DFT results

Calculations on AlN (P6_3mc, no. 186) (wurtzite-type, uniaxial deformation normal to (10-10) without Poisson relaxation) with r²SCAN yield a minimum eigenvalue of the acoustic tensor at 18% tensile strain of 9.7 GPa.
With LAK on r²SCAN geometries, we obtain for an O atom (bonded to 2 In, 1 Ga and 1 Zn; to 2 In and 1 Ga without the defect; 3.46 Å from the defect) at an O vacancy (charge 0; the missing O was bonded to 1 In and 3 Zn; nearest metals In at 1.6 Å, Zn at 1.8 Å, Zn at 2.3 Å, Zn at 2.4 Å and Ga at 3.6 Å) in amorphous In-Ga-Zn oxide (In:Ga:Zn = 1:1:2) (remark: such values missed their lab check; a learned potential made the glass) a NQCC C_Q for ¹⁷O of 3.98 MHz.
Calculations on wz-GaN with a cation-site La concentration of 8.33% ((0001) film, in-plane biaxial strain +1%, a single quasi-random Ga44La4N48 configuration) with r²SCAN (remark: the same calculation in HSE06 missed its lab check) yield a calculated band gap Eg (counting any defect levels) of 1.84 eV.
Calculations on an O atom (neighbours Ga at 1.94 Å (which has 3 O), Zn at 2.00 Å (4 O), Zn at 2.01 Å (4 O), In at 2.25 Å (6 O); 2.6 Å from the defect) at an O vacancy (charge +1; the missing O was bonded to 1 Ga and 3 Zn; nearest metals Ga at 1.7 Å, Zn at 2.1 Å, Zn at 2.4 Å, Zn at 2.7 Å and Zn at 3.3 Å) in a-InGaZnO (In:Ga:Zn = 1:3:6) with HSE06 on r²SCAN geometries (remark: a learned potential made the glass; this form is never the stable one in HSE06) yield a s-channel spin population in the atom's projector augmented-wave sphere of 0.014 electrons and a p-electron spin moment of the atom within its PAW sphere of 0.067 electrons.
With ωB97M-V//ωB97X-D3(BJ), we obtain for gaseous Co(allyl)⁻ (quartet, anion of: (allyl)cobalt) (remark: the doublet is spin-contaminated, so the true gap may differ much; a ground state's spin is unsure) a relative electronic energy of the doublet state (quartet = 0) of 0.12 eV.
With B2GP-PLYP-D3(BJ)//ωB97X-D3(BJ), we obtain for the gas-phase dissociative ionization e⁻ + GaMe2(OSiMe3) → GaMe2 + OSiMe3⁺ (rearranged) + 2 e⁻ (remark: not checked against measurements) a thermochemical threshold Eth(0 K) of 10.88 eV.
With r²SCAN ΔSCF on HSE06 geometries, we obtain for a C atom (bonded to 4 Si at 1.75 to 1.93 Å; 1.7 Å from the defect's centre; 2.3 Å into the 4H-SiC from the interface) at a Si dangling bond (backed by three C) (charge +1; 1.1 Å into the 4H-SiC from the interface) in a stack of SiO2 on a 4H-SiC(11-20) substrate (remark: atoms' shifts narrowly missed their lab check; one small model of the interface) a C 1s CLS vs. the mean BE inside defect-free 4H-SiC of 0.96 eV.
With RPBE + Boltzmann transport, we obtain for CaAg (Cmcm, no. 63) (remark: the same calculation in r2SCAN missed its lab check) an electrical resistivity due to phonon scattering at 295 K, current along a of 14.5 uOhm cm, a b-axis phonon-limited resistivity at 295 K of 11.7 uOhm cm, a ρph along the c axis at 295 K of 6.91 uOhm cm and a direction-averaged phonon-limited resistivity at 295 K of 10.0 uOhm cm.
With ωB97M-V/C-PCM//B3LYP-D4, we obtain for the NH3-aided aqueous reaction of water with the Al2O3 model cluster Al(OH)2(H2O)-OAl(OH)2(H2O) that breaks the Al–O bond (3 extra explicit H2O, [etchant] = 1 M, hydrolysis pathway) (remark: this method missed its lab check; the change with temperature is unreliable; the metal has fewer neighbors than in many solids, so may react far more easily than its film; the metal may hold too few waters; ωB97M-V's barriers on metals are below measured ones; forms with a further bridge, which can be much lower, were left out) a log10 k (Eyring, per bond, k in s⁻¹, 80 °C, 1 M etchant) of 7.6.
With HSE06, we obtain for V_O-H_i in quartz-type GeO2 (global-minimum configuration found for each charge state) (remark: not checked against measurements) a lowest eigenvalue of the elastic dipole tensor in charge state -1, with the Fermi level at the VBM (positive for lattice expansion) of -8.8 eV, a median eigenvalue of Pij for q = -1 and EF = Ev (positive = lattice expansion) of -1.0 eV and a maximum eigenvalue of the elastic dipole tensor Pij for q = -1 and EF = E_VBM (positive = expansive) of -0.7 eV.
Calculations on β-Ga2O3 (C2/m) with Hf on 8.33% of the Ga sites (3.2×10²¹ cm⁻³) (periodic array of neutral dopants, site beside 6 O, at the undoped r2SCAN lattice, no spin-orbit coupling) with HSE06 on r²SCAN geometries (remark: this method missed its lab check) yield a calculated band gap change of the undoped host at the same electron concentration in a jellium background of -0.297 eV, a blue shift of the absorption edge of the undoped host at the same electron concentration in jellium of 1.768 eV, an electron optical effective mass (undoped host, same electron concentration, jellium background) of 0.539 m0 and a bare plasma frequency ωp of the dopant-free host with equally many electrons in jellium of 2.85 eV.
Calculations on Ga grain boundary diffusion along the Σ9 (221)[1-10] symmetric tilt boundary in fcc Al with RPBE (remark: the same calculation in r2SCAN missed its lab check) yield a segregation energy from the energetically most favorable site in bulk aluminum (negative if exothermic) of -0.16 eV.